r²SCAN ΔSCF on r²SCAN+rVV10 geometries predicts that a surface W atom (bonded to 10 W, and to F of the adsorbate; 0.1 Å above the adsorbate-free surface's top heavy atom) beside intact adsorbed HF on adsorbate-free W (110) facet (coverage 0.88 × 10¹⁴ cm⁻²) (remark: its lab check passed, but had no case like this; at best metastable, as a reacted form is lower) has a W 4f7/2 core-level binding energy relative to E$_{F}$ (calibrated against one experimental peak) of 31.33 eV, a W 4f7/2 binding energy shift relative to the substrate peak of -0.06 eV, an initial-state W 4f7/2 chemical shift referenced to the substrate signal of 0.12 eV and a W 4f7/2 core-level shift from the substrate line (final-state part only) of -0.18 eV.